Simulation summary

Y in place of Al paired with O in place of N at the 180° domain wall on (11-20) in wurtzite AlN, the armchair inversion boundary, charge +1, defect at (0.333, 0.667, 0) and (-0.333, 0.333, 0) of the non-polar parent's cell, one defect per 107 Å² of wall / r2SCAN+rVV10 (remark: not checked against measurements; uncorrected for its images' field, which can attract the wall) / defect binding energy at the domain wall, where positive values favor binding: 0.115 eV / unsigned energy difference of the defect between the two domains: 0.000 eV
Nd in place of Al at the 180° domain wall on (11-20) in wurtzite AlN, the armchair inversion boundary, charge 0, one defect per 107 Å² of wall / r2SCAN+rVV10 (remark: not checked against measurements) / defect binding energy at the domain wall, where positive values favor binding: 0.044 eV / unsigned energy difference of the defect between the two domains: 0.000 eV
Ce_Al at the 180° (10-10) domain wall in wurtzite AlN, the zigzag inversion boundary IDB*, charge +1, one defect per 93 Å² of wall / PBEsol on r2SCAN+rVV10 geometries (remark: not checked against measurements; uncorrected for its images' field, which can attract the wall) / defect binding energy at the domain wall, where positive values favor binding: 0.114 eV / unsigned energy difference of the defect between the two domains: 0.000 eV
Mg in place of Zr at the 180° domain wall on (010) in polar orthorhombic (Pca21) ZrO2, with the tetragonal pattern reversed and the polar layers in register, which is locally Pbca, charge -2, defect at (0, 0, 0) of the non-polar parent's cell, one defect per 54 Å² of wall / LDA on r2SCAN+rVV10 geometries (remark: not checked against measurements; uncorrected for its images' field, which can attract the wall) / defect binding energy at the domain wall, where positive values favor binding: 0.035 eV / unsigned energy difference of the defect between the two domains: 0.001 eV
V_N at a (21-30) 180° domain wall in wurtzite GaN, an IDB* with a kink every 2½ cells, whose step moves those kinks, charge +3, one defect per 87 Å² of wall / LDA on r2SCAN+rVV10 geometries (remark: not checked against measurements; one structure has almost no gap; uncorrected for its images' field, which can attract the wall) / defect binding energy at the domain wall, where positive values favor binding: 0.458 eV / unsigned energy difference of the defect between the two domains: 0.001 eV
La-for-Hf substitution at the (100)-plane 180° ferroelectric domain wall in o-phase (Pca2_1) HfO2, with the tetragonal pattern kept and the polar layers in register, charge -1, defect at (0, 0, 0) of the non-polar parent's cell, one defect per 51 Å² of wall / r2SCAN+rVV10 (remark: not checked against measurements; the wall slides freely from some places; the fixed cell favours places midway through a step; uncorrected for its images' field, which can attract the wall) / defect binding energy at the domain wall, where positive values favor binding: 0.183 eV
Si-for-Zr substitution at the (010)-plane 180° ferroelectric domain wall in o-phase (Pca2_1) ZrO2, with the tetragonal pattern kept and the polar layers in register, charge 0, defect at (0, 0, 0) of the non-polar parent's cell, one defect per 54 Å² of wall / HSE06 on r2SCAN+rVV10 geometries (remark: not checked against measurements; the defect partly reverses its neighbours; the wall slides freely from some places; the wall is held partway through a step, so it depends on the defects' spacing) / defect binding energy at the domain wall, where positive values favor binding: 0.797 eV
Zr-for-Hf substitution at the (100)-plane 180° ferroelectric domain wall in o-phase (Pca2_1) HfO2, with the tetragonal pattern reversed and the polar layers in register, charge 0, defect at (0, 0, 0) of the non-polar parent's cell, one defect per 51 Å² of wall / HSE06 on r2SCAN+rVV10 geometries (remark: not checked against measurements) / defect binding energy at the domain wall, where positive values favor binding: 0.027 eV / unsigned energy difference of the defect between the two domains: 0.001 eV
N-for-O substitution at the (010)-plane 180° ferroelectric domain wall in o-phase (Pca2_1) Hf0.5Zr0.5O2, with the tetragonal pattern kept and the polar layers in register, cations ordered in planes that alternate along c, at -2% biaxial strain across the polar axis, charge -1, defect at (0.25, 0.75, 0.25) of the non-polar parent's cell, 3-fold O site, one defect per 53 Å² of wall / r2SCAN on r2SCAN+rVV10 geometries (remark: not checked against measurements; the periodic cell distorts the wall's potential step; a lower state, in which the wall leaves or distant rows reverse, isn't counted; uncorrected for its images' field, which can attract the wall) / defect binding energy at the domain wall, where positive values favor binding: 0.443 eV
B_Al at the 180° (10-10) domain wall in wurtzite AlN, the zigzag inversion boundary IDB*, at +4% biaxial strain across the polar axis, charge 0, one defect per 94 Å² of wall / PBEsol on r2SCAN+rVV10 geometries (remark: not checked against measurements) / defect binding energy at the domain wall, where positive values favor binding: 0.062 eV / unsigned energy difference of the defect between the two domains: 0.000 eV
interstitial O at the 180° domain wall on (010) in polar orthorhombic (Pca21) HfO2, with the tetragonal pattern kept and the polar layers in register, charge -2, defect at (0, 0, 0.5) of the non-polar parent's cell, one defect per 53 Å² of wall / PBEsol on r2SCAN+rVV10 geometries (remark: not checked against measurements; the defect partly reverses its neighbours; the defect changes its form as the wall passes; a layer can be half reversed, so the wall's places are only nominal; the extra O can hold its layer partly reversed; the wall slides freely from some places; uncorrected for its images' field, which can attract the wall) / defect binding energy at the domain wall, where positive values favor binding: 0.083 eV
Hf_Al at the 180° (21-30) domain wall in wurtzite AlN, an IDB* with a kink every 2½ cells, whose step moves those kinks, at -2% biaxial strain across the polar axis, charge +1, one defect per 81 Å² of wall / r2SCAN on r2SCAN+rVV10 geometries (remark: not checked against measurements; uncorrected for its images' field, which can attract the wall) / defect binding energy at the domain wall, where positive values favor binding: 0.015 eV / unsigned energy difference of the defect between the two domains: 0.000 eV
V_O at the 180° (010) domain wall in orthorhombic Pca2_1 Hf0.5Zr0.5O2, with the tetragonal pattern reversed and the polar layers in register, which is locally Pbca, cations ordered in planes that alternate along c, at +1% biaxial strain across the polar axis, charge 0, defect at (0.25, 0.25, 0.25) of the non-polar parent's cell, 4-fold O site, one defect per 53 Å² of wall / r2SCAN on r2SCAN+rVV10 geometries (remark: not checked against measurements) / defect binding energy at the domain wall, where positive values favor binding: 0.015 eV / unsigned energy difference of the defect between the two domains: 0.017 eV
Y-for-Hf substitution at the (100)-plane 180° ferroelectric domain wall in o-phase (Pca2_1) Hf0.5Zr0.5O2, with the tetragonal pattern kept and the polar layers in register, cations ordered in planes that alternate along c, charge -1, defect at (0, 0, 0) of the non-polar parent's cell, one defect per 51 Å² of wall / LDA on r2SCAN+rVV10 geometries (remark: not checked against measurements; the two domains differ here, though by symmetry they shouldn't; the fixed cell favours places midway through a step; uncorrected for its images' field, which can attract the wall) / defect binding energy at the domain wall, where positive values favor binding: -0.035 eV
Al in place of Hf at the 180° domain wall on (100) in polar orthorhombic (Pca21) HfO2, with the tetragonal pattern kept and the polar layers in register, charge -1, defect at (0, 0, 0) of the non-polar parent's cell, one defect per 51 Å² of wall / PBEsol on r2SCAN+rVV10 geometries (remark: not checked against measurements; the fixed cell favours places midway through a step; uncorrected for its images' field, which can attract the wall) / defect binding energy at the domain wall, where positive values favor binding: 0.074 eV
Zr_Al at the 180° (21-30) domain wall in wurtzite AlN, an IDB* with a kink every 2½ cells, whose step moves those kinks, charge +1, one defect per 82 Å² of wall / HSE06 on r2SCAN+rVV10 geometries (remark: not checked against measurements; uncorrected for its images' field, which can attract the wall) / defect binding energy at the domain wall, where positive values favor binding: 0.066 eV / unsigned energy difference of the defect between the two domains: 0.000 eV
Ta in place of Hf paired with N in place of O at the 180° domain wall on (010) in polar orthorhombic (Pca21) HfO2, with the tetragonal pattern reversed and the polar layers in register, which is locally Pbca, charge 0, defect at (0, 0, 0) and (0.25, -0.25, 0.25) of the non-polar parent's cell, 3-fold O site, one defect per 53 Å² of wall / LDA on r2SCAN+rVV10 geometries (remark: not checked against measurements) / defect binding energy at the domain wall, where positive values favor binding: 0.078 eV / unsigned energy difference of the defect between the two domains: 0.001 eV
(Sc_Al, V_N) defect pair at the 180° domain wall parallel to (10-10) in hexagonal wurtzite AlN, the zigzag inversion boundary IDB*, charge +1, defect at (0.333, 0.667, 0) and (-0.333, 0.333, 0) of the non-polar parent's cell, one defect per 93 Å² of wall / r2SCAN on r2SCAN+rVV10 geometries (remark: not checked against measurements; uncorrected for its images' field, which can attract the wall) / defect binding energy at the domain wall, where positive values favor binding: 0.302 eV / unsigned energy difference of the defect between the two domains: 0.000 eV
Mg_Al at the 180° (21-30) domain wall in wurtzite AlN, an IDB* with a kink every 2½ cells, whose step moves those kinks, at +2% biaxial strain across the polar axis, charge -1, one defect per 82 Å² of wall / r2SCAN on r2SCAN+rVV10 geometries (remark: not checked against measurements; uncorrected for its images' field, which can attract the wall) / defect binding energy at the domain wall, where positive values favor binding: 0.094 eV / unsigned energy difference of the defect between the two domains: 0.000 eV
dopant–vacancy pair (Al on the Hf site, O vacancy) at the head-to-tail 90° (011) domain wall in the Pca21 phase of Hf0.5Zr0.5O2, a twin that exchanges b and c, by the operation (a,c,b), cations ordered in planes that alternate along a, charge +1, defect at (0, 0, 0) and (0.25, -0.25, -0.25) of the non-polar parent's cell, 3-fold O site, one defect per 75 Å² of wall / r2SCAN+rVV10 (remark: not checked against measurements; the periodic cell distorts the wall's potential step; the wall slides freely from some places; uncorrected for its images' field, which can attract the wall) / defect binding energy at the domain wall, where positive values favor binding: 0.777 eV
Sr_Hf + V_O complex at the (010)-plane 180° domain wall in Pca2₁ orthorhombic Hf0.5Zr0.5O2, with the tetragonal pattern reversed and the polar layers in register, which is locally Pbca, cations ordered in planes that alternate along c, charge 0, defect at (0, 0, 0) and (0.25, -0.25, 0.25) of the non-polar parent's cell, 3-fold O site, one defect per 53 Å² of wall / PBEsol on r2SCAN+rVV10 geometries (remark: not checked against measurements) / defect binding energy at the domain wall, where positive values favor binding: 0.119 eV / unsigned energy difference of the defect between the two domains: 0.000 eV
Si-for-Hf substitution at the (100)-plane 180° ferroelectric domain wall in o-phase (Pca2_1) Hf0.5Zr0.5O2, with the tetragonal pattern kept and the polar layers in register, cations ordered in planes that alternate along c, charge 0, defect at (0, 0, 0) of the non-polar parent's cell, one defect per 51 Å² of wall / r2SCAN+rVV10 (remark: not checked against measurements; the defect partly reverses its neighbours; the wall slides freely from some places; the fixed cell favours places midway through a step; the wall is held partway through a step, so it depends on the defects' spacing) / defect binding energy at the domain wall, where positive values favor binding: 0.369 eV
Al_Zr + V_O complex at the (100)-plane 180° domain wall in Pca2₁ orthorhombic ZrO2, with the tetragonal pattern kept and the polar layers in register, charge +1, defect at (0, 0, 0) and (0.25, -0.25, 0.25) of the non-polar parent's cell, 3-fold O site, one defect per 51 Å² of wall / r2SCAN+rVV10 (remark: not checked against measurements; the defect partly reverses its neighbours; the wall slides freely from some places; the fixed cell favours places midway through a step; uncorrected for its images' field, which can attract the wall) / defect binding energy at the domain wall, where positive values favor binding: 0.222 eV
K_Li defect at the (11-20) 180° domain wall in R3c LiNbO3, the Y wall, charge 0, defect at (0.25, 0.25, 0.25) of the non-polar parent's rhombohedral cell, one defect per 82 Å² of wall / LDA on r2SCAN+rVV10 geometries (remark: not checked against measurements) / defect binding energy at the domain wall, where positive values favor binding: 0.136 eV / unsigned energy difference of the defect between the two domains: 0.003 eV